| Crystal | Symmetry | Theory | Net magnetic moment [μB/atom] |
|---|---|---|---|
| Mn3CoH5 | C2/c | r2SCAN | 0.00 |